Computed values

formula; symmetry; case; method; remark; result
C1 Mo1; P-6m2, hexagonal; Pd diffusion via vacancies, substitutional on the C site, paired with V_C; RPBE on r2SCAN geometries; "not checked against measurements; an upper bound; activation energies built on it missed their lab check"; "migration barrier within the (001) plane 2.66 eV; upper-bound activation energy for migration in three dimensions 4.13 eV; E_saddle,max (solute hops) − E_min (solute–vacancy pair) 1.30 eV"
diffusion of the interstitial H along the coincidence interface of Si-terminated CoSi2(111) with Ta-terminated WC-type TaN(0001); -; near-coincidence 7:12 cell, rotated through 10.9°, TaN layer under -2.2% and -2.2% in-plane strain; r²SCAN; "this method missed its lab check; an idealized interface"; "activation energy for migration along [-101] 1.10 eV; activation energy for migration along [1-21] 1.10 eV; migration barrier along the easiest direction, referenced to bulk 0.89 eV; migration barrier in the easiest direction minus the bulk's, plus the segregation energy -0.37 eV"
Mo3 Si1; Pm-3n, cubic; Os_i migration; r²SCAN; "not checked against measurements; a lower, disordered structure isn't counted"; "migration energy for three-dimensional diffusion 1.17 eV; formation energy of the highest transition state for Os migration, referenced to bulk Os 8.25 eV; energy cost of the true interstitial over the most stable form, where it replaces a host atom on its site 0.13 eV; migration barrier for purely interstitial diffusion, without occupying a host lattice site 1.17 eV"
C1 Ti1; Fm-3m, cubic; Sb diffusion via vacancies, substitutional on the Ti site, paired with V_Ti; r²SCAN; "not checked against measurements; a lower path may be missing; activation energies built on it missed their lab check"; "migration energy for three-dimensional diffusion 5.23 eV; E_saddle,max (solute hops) − E_min (solute–vacancy pair) 5.07 eV"
N1 V1; P-6m2, hexagonal; Bi diffusion via vacancies, on the V sublattice, in a pair with one V vacancy; optB86b-vdW on r2SCAN geometries; "not checked against measurements; a structure wasn't relaxed in its final electronic state; activation energies built on it missed their lab check"; "migration barrier within the (001) plane 3.07 eV; upper-bound activation energy for migration in three dimensions 3.33 eV; E_saddle,max (solute hops) − E_min (solute–vacancy pair) 1.60 eV"
wurtzite BeO; -; Cr_i migration, path: the lowest for long-range travel, charge 0; HSE; not checked against measurements; "activation barrier for hopping 1.78 eV; pressure derivative of the migration barrier, dE_m/dP 1.6 Å3"
Nb1 Si2; P6222, hexagonal; Ru diffusion via vacancies, substitutional on the Nb site, paired with V_Nb; r²SCAN; "not checked against measurements; an upper bound; activation energies built on it missed their lab check"; "E_m along [001] 5.19 eV; upper-bound activation energy for migration in three dimensions 5.56 eV; E_saddle,max (solute hops) − E_min (solute–vacancy pair) 4.27 eV"
diffusion of the pair of substitutional Cl and a vacancy on Cu sites along the (112)[1-10] symmetric tilt grain boundary in θ-CuAl2; -; -; r²SCAN; "not checked against measurements; a path might leave an antisite behind; a lower path may exist"; "activation energy for migration along [1-10] 2.54 eV; activation energy for migration along [11-1] 2.54 eV"